Simulation summary

Crystal & Case & Functional & Remark & Result \\
\hline
hexagonal boron nitride & complex of antisite N on the B sublattice and Al at the B position, at the measured lattice, charge +1, spin 1/2, about C1 symmetry, nucleus: N with 1 N at 1.38 Å and 2 B at 1.46 to 1.48 Å, 1.38 Å from the atom with the most spin & hybrid DFT (HSE06) & - & ¹⁴N Fermi contact hyperfine constant 2.21 MHz; ¹⁴N anisotropic hyperfine constant b (A∥ = a + 2b) 6.02 MHz; ¹⁴N nuclear quadrupole coupling constant 5.22 MHz; η$_{EFG}$ 0.26; ∫(ρ↑ − ρ↓) dV over the atom's Voronoi cell 0.096 electrons; s-projected spin magnetization within the atom's PAW sphere 0.002 electrons \\
aluminum nitride (AlN) & complex of an Al-site vacancy and Ge at the Al position, charge -1, spin 1/2, about Cs symmetry, nucleus: N with 4 Al at 1.88 to 1.93 Å, 2.86 Å from the atom with the most spin, mean of 2 alike & r2SCAN on HSE06 geometries & in a test radical the isotropic part was over 25% off the all-electron value & ¹⁴N Fermi contact hyperfine constant 4.84 MHz; ¹⁴N anisotropic hyperfine constant b (A∥ = a + 2b) 2.19 MHz \\